Relaxed structures from a DFT study of C on O's site next to Mg on Hf's site in HfZrO4 (Pc); polar orthorhombic phase, Hf and Zr in alternate (001) planes, on the O site with 2 Hf and 1 Zr at a mean 2.11 Å

They can include metastable forms, forms that only their symmetry keeps from distorting, and reference structures, such as a clean host or a free molecule. Many lattices were held, and may come from another functional. Learned potentials proposed many of the starting structures, and made any amorphous part.

A supercell with the defect (1 C, 23 Hf, 1 Mg, 95 O and 24 Zr atoms, charge -1, net moment 1 μB), relaxed in HSE06:
144
Lattice="-5.2731 -10.1022 5.0861 -5.25 5.0511 -10.1482 5.2808 -5.0511 -10.1641" pbc="T T T"
Zr -0.131 -1.178 -17.754
O -1.377 -4.851 -16.486
O -1.383 0.187 -16.469
C -3.848 -7.556 -16.133
O -0.698 -2.193 -15.927
Hf -2.405 -6.177 -15.186
Hf 0.215 -3.864 -15.224
Hf -2.42 -1.161 -15.208
Mg -5.074 -9.159 -14.974
O -3.806 -0.169 -13.957
O -1.161 0.185 -13.953
O -3.827 -5.227 -13.948
O -1.17 -4.839 -13.941
O -1.911 -7.221 -13.421
O -4.541 -2.86 -13.421
O 0.738 -2.86 -13.423
O -1.915 -2.167 -13.401
O -4.558 -7.977 -13.211
Zr -2.809 -8.917 -12.674
Zr -5.396 -6.273 -12.672
Zr -0.137 -6.239 -12.674
Zr -2.775 -3.862 -12.667
Zr 2.527 -3.883 -12.704
Zr -0.134 -1.182 -12.689
Zr -2.784 1.201 -12.672
O 3.785 -4.969 -11.477
O -4.024 -10.304 -11.354
O -1.4 -9.93 -11.404
O -4.032 -5.239 -11.394
O 1.202 -5.202 -11.412
O -1.41 -4.869 -11.4
O -4.041 -0.183 -11.4
O -1.417 0.183 -11.406
O -0.703 -7.245 -10.874
O -3.336 -2.854 -10.871
O 2.042 -2.843 -10.877
O -5.974 -2.212 -10.901
O -0.68 -2.196 -10.872
O -3.346 2.192 -10.86
O -3.308 -7.927 -10.798
O -5.972 -7.244 -10.834
Hf 0.194 -8.925 -10.162
Hf 2.826 -6.225 -10.151
Hf -2.443 -1.175 -10.151
Hf -2.418 -11.282 -10.12
Hf -5.053 -8.917 -10.128
Hf -2.437 -6.233 -10.133
Hf -5.083 -3.886 -10.143
Hf 0.198 -3.878 -10.15
Hf -5.076 1.176 -10.128
O -1.152 -9.918 -8.884
O -3.801 -5.227 -8.879
O 1.43 -5.234 -8.894
O -6.421 -4.914 -8.917
O -1.17 -4.87 -8.889
O 4.013 -4.925 -8.857
O -3.811 -0.194 -8.881
O -6.443 0.159 -8.886
O -1.187 0.165 -8.895
O -3.79 -10.288 -8.845
O 0.729 -7.906 -8.381
O 3.359 -7.256 -8.354
O -4.55 -2.873 -8.35
O 0.75 -2.849 -8.389
O -7.155 -2.211 -8.412
O -1.914 -2.201 -8.369
O -1.858 -12.3 -8.324
O -4.537 -7.933 -8.312
O -7.192 -7.237 -8.337
O -1.915 -7.237 -8.334
O -4.567 2.149 -8.314
Zr -0.01 -11.322 -7.658
Zr -2.748 -8.945 -7.581
Zr 2.491 -8.898 -7.599
Zr -5.426 -6.235 -7.617
Zr -0.14 -6.242 -7.616
Zr -2.785 -3.87 -7.604
Zr 2.513 -3.894 -7.632
Zr -8.154 -3.817 -7.6
Zr -5.43 -1.194 -7.61
Zr -0.167 -1.208 -7.618
Zr -2.788 1.194 -7.61
O 1.196 -10.133 -6.351
O -1.427 0.148 -6.355
O -4.077 -10.267 -6.304
O -1.423 -10.133 -6.322
O -9.271 -5.227 -6.315
O -4.047 -5.246 -6.331
O 1.222 -5.222 -6.338
O -1.415 -4.885 -6.335
O -6.687 -4.836 -6.342
O -4.059 -0.198 -6.32
O 0.008 -12.516 -5.885
O -3.335 -7.934 -5.775
O 1.915 -7.856 -5.786
O -0.747 -7.299 -5.84
O -5.997 -7.229 -5.806
O 1.92 -2.853 -5.81
O -3.396 -2.848 -5.813
O -6.102 -2.246 -5.822
O -0.74 -2.224 -5.83
O -3.337 2.185 -5.775
Hf -5.122 -8.89 -5.07
Hf -7.751 -6.187 -5.084
Hf -2.457 -6.227 -5.077
Hf -5.108 -3.892 -5.081
Hf 0.197 -3.861 -5.066
Hf -2.46 -1.19 -5.065
Hf -2.561 -11.226 -4.99
Hf 0.177 -8.912 -5.049
O -3.86 -10.262 -3.802
O -1.218 -9.921 -3.821
O -3.836 -5.226 -3.821
O -6.479 -4.872 -3.814
O -1.191 -4.883 -3.826
O -3.828 -0.191 -3.805
O -1.189 0.168 -3.842
O -9.085 -5.312 -3.728
O -1.907 -12.29 -3.314
O -4.564 -7.912 -3.286
O -7.188 -7.259 -3.295
O -1.918 -7.228 -3.295
O -4.575 -2.867 -3.293
O 0.697 -2.861 -3.27
O -1.925 -2.202 -3.3
Zr -2.778 -8.897 -2.533
Zr -5.445 -6.237 -2.534
Zr -0.153 -6.224 -2.534
Zr -2.793 -3.859 -2.539
Zr -0.146 -1.143 -2.488
O -4.047 -10.308 -1.281
O -1.423 -9.926 -1.268
O -4.06 -5.236 -1.258
O -1.423 -4.878 -1.265
O -3.358 -7.903 -0.792
O -6.016 -7.275 -0.766
O -3.366 -2.845 -0.753
O -0.721 -2.217 -0.706
Hf -5.105 -8.96 -0.06
Hf -2.453 -11.275 0.012
Hf -2.452 -6.248 -0.012
O -3.846 -10.277 1.253
O -3.797 -5.225 1.261
O -4.558 -7.91 1.588
